{"compound": "ZrReSe4", "space_group": "C2/m", "method": "r²SCAN+rVV10", "calculated band-gap energy [eV]": 0.0}
{"compound": "LaAuZn2Si(100) surface", "space_group": "Imm2, #44", "system": "d_slab = 12.7 Å", "method": "DFT-LDA", "DOS within ~0.2 eV of EF [states/eV per atom]": 0.488}